crystal, symmetry, system, theory, remark, result
monoclinic IGZO, P2/m, "N(O), ordered-cation cell, O site, neighbours 2 Ga + 2 Zn, d_avg = 2.03 Å, M = 2 μB (q = +1), M = 1 μB (q = 0), metastable at q = +1", HISS, one charge is never the lowest (negative U); such values missed their lab check, "structural relaxation energy of the q = +1 state from the atomic positions of the q = 0 state 0.95 eV; Huang–Rhys S of the final charge state +1 after a vertical transition at the geometry of charge state 0 31; ħΩ (charge +1, +1/0 configuration coordinate) 25 meV; structural relaxation energy of the q = 0 state from the atomic positions of the q = +1 state 1.33 eV; Huang–Rhys S of the final charge state 0 after a vertical transition at the geometry of charge state +1 36; ħΩ (charge 0, +1/0 configuration coordinate) 33 meV"
"adsorption structure of SiH4 on bare, non-hydroxylated m-ZrO2(-111)", -, "non-dissociative adsorption, θ = 0.75 nm⁻²", r2SCAN+rVV10, "not checked against measurements; at best metastable, as a reacted form is lower in r2SCAN+rVV10", "E_slab+ads − E_slab − E_ads,free -0.70 eV"
Si46N32C26H28 model of a-SiCN:H at 21 at% H, -, "one Ne atom, site: bottleneck of one cell, ring atoms: 6 Si, 3 C, 3 N, center to nearest atom of undisturbed glass: 0.69 Å, closest contact: Ne–H 2.15 Å", PBE0-D3(BJ) on r2SCAN+rVV10 geometries, not checked against measurements; the glass is a bond-switching model; bonds of the glass change; counted from a lower form of the glass, migration barrier from the lowest-energy site to the highest saddle point on the most favorable path through the glass 1.81 eV
the reaction cyclo[C(CHCH2)CHCHCHCHCH]* → cyclo[C(CHCH)CHCHCHCHCH]* + H* on Ru(0001), -, -, r2SCAN+rVV10//rev-vdW-DF2, not checked against measurements, reaction energy at infinite separation of the adsorbed species -0.26 eV
bare tungsten(110), -, "reaction HfCl4 → HfCl3* + Cl* at a full inhibitor layer of (dimethylamino)dimethyl(octyl)silane (bound by SiMe2(nOct)(NMe2) → SiC11H26N* + CH3*; 1.3 per nm²), less one molecule per cell,, supercell area 1.48 nm², p_gas = 10 Pa", transition-state theory on rev-vdW-DF2//r2SCAN+rVV10, "not checked against measurements; the product can fall back, so it assumes a further step that takes 1 s; with estimated vibrations", "log10 of the net rate per site in s⁻¹ at 150 °C, for this reaction in the absence of competing ones 3.3; log10 of the net rate per site in s⁻¹ at 250 °C, for this reaction in the absence of competing ones 2.8; log10 of the net rate per site in s⁻¹ at 350 °C, for this reaction in the absence of competing ones 2.4"
amorphous Ta2O5 film surface with an areal OH density of 4.7/nm², -, "reaction EtOH → OEt* + H* (by O-H scission; EtOH = ethanol), supercell area of 1.27 nm²", rev-vdW-DF2//r2SCAN+rVV10, not checked against measurements; one patch of a glass that a learned potential made; the slab has a lower form, ΔE_r for forming the adsorbed products from the non-interacting reactants -0.93 eV
Ni + Tl system (two neutral atoms in free space), -, "lowest state found, E_int/V_nn, with V_nn the nuclear repulsion energy", scalar-relativistic r2SCAN, "not checked against measurements; lacks spin-orbit coupling, which matters here", screening function χ at an internuclear separation of 1.6 Å 0.000543; screening function χ at an internuclear separation of 1.8 Å 0.000175; screening function χ at an internuclear separation of 2 Å 9.03e-07; screening function χ at an internuclear separation of 2.2 Å -0.000102
m-hafnia, -, "Hf(i), charge -1, spin 1/2, about C1 symmetry, nucleus: Hf with 7 O at 2.04 to 2.25 Å, 5.16 Å from the atom with the most spin", HSE06, "hardly checked against measurements for such a metal; the orbital term is left out, and may be large; the isotropic part lacks core polarization", ¹⁷⁷Hf principal hyperfine coupling constant (smallest in magnitude) 19.0 MHz; ¹⁷⁷Hf principal hyperfine coupling constant (middle by magnitude) 19.5 MHz; largest-magnitude principal value of the ¹⁷⁷Hf hyperfine tensor 20.6 MHz
"one Ag adatom on free-standing graphene with a H-saturated four-atom hole (one C and its three neighbours removed), one H per each of 6 edge atoms", -, -, RPBE on r2SCAN+rVV10 geometries, the same calculation in r2SCAN+rVV10 missed its lab check, "E_sheet + E_free atom − E_sheet+atom at the most stable site 0.00 eV; energy of the transition state for crossing the sheet, with the free atom as zero 0.99 eV; energy relative to an adatom on the pristine sheet at its deepest site -0.25 eV; energy at the through-sheet saddle point with respect to an adatom on the defect-free sheet 0.75 eV"
(101) surface of α-cristobalite SiO2 with 4.9 fluorine atoms per square nanometer, -, "etch step (*O)3SiF + HF(g) + H2O(g) → (*O)2SiF2 + *OH + H2O(g) (HF breaking the Si-O back bond, with H2O as the proton's relay), in-plane cell area of 1.63 nm²", rev-vdW-DF2//r2SCAN+rVV10, not checked against measurements, pre-reaction coadsorption energy of the two molecules (negative values indicate binding) -0.84 eV; ΔE_rxn with reactants and products at infinite separation 0.20 eV; E(separated products) − E(separated reactants) at the best site found -0.30 eV; reaction energy from separated reactants to adsorbed products -0.39 eV
"Al(pentane-2,4-dionato)(CH₃)₂ adsorbate on CoAl(110) with mixed Al/Co termination", -, acac: acetylacetonate, r2SCAN+rVV10//rev-vdW-DF2, the same calculation in rev-vdW-DF2 missed its lab check; the slab's lower magnetic state isn't used, "chemisorption or physisorption energy (negative if bound) -2.42 eV; formation energy referenced to solid Al and gas-phase CH4, H2O and H2 2.95 eV"
the aqueous reaction SiH(OH)(NH2)(SiH3) + H2O2 → Si(OH)2(NH2)(SiH3) + H2O, -, "undissociated molecules at 1 mol/L in pure water, no explicit solvent", r2SCAN-D4/SMD//B3LYP-D4, checked against only a few measurements, free-energy change ΔG from reactants to products at 25 °C -442.2 kJ mol⁻¹